DFT results

We ran r²SCAN on Au2MgY in Amm2, orthorhombic and found that its E_form is -0.74 eV per atom.
We ran GGA-PBEsol on Br4Cl2CsLiTe in C2, monoclinic and found that its E_form is -1.19 eV per atom.
When Cu4NiRh5 in P3m1, trigonal is calculated with r²SCAN, the E_form is 0.09 eV per atom.
We ran SevenNet-l3i5 (machine-learned potential) on VMn2Al5 in I4/mmm and found that its E_form is -0.27 eV per atom.
We ran r2SCAN+D3(BJ) on I2SeSr2 in R-3m, rhombohedral and found that its E_form is -2.27 eV per atom.
We ran GGA-PBEsol on AlCa2GaN2 in I-4m2, tetragonal and found that its E_form is -0.85 eV per atom.
We ran RPA@r2SCAN on Ge3Mo4Ti in I4/mmm, tetragonal and found that its E_form is -0.02 eV per atom.
When potassium metaarsenate in Immm, orthorhombic is calculated with GGA-PBEsol, the E_form is -1.38 eV per atom.
When Al2GaGeLa2 in P-6m2, hexagonal is calculated with TM, the E_form is -0.71 eV per atom.
We ran mBEEF on Al2Mo4NbPt in Pm, monoclinic and found that its E_form is -0.29 eV per atom.
We ran LAK on C5H5NS3 in P-1, triclinic (remark: doubtful: it includes the strain energy of another functional's geometry) and found that its E_form is -0.04 eV per atom.
When LaO3 in Cmcm, orthorhombic is calculated with MACE-MPA-0 (machine-learned potential), the E_form is -2.32 eV per atom.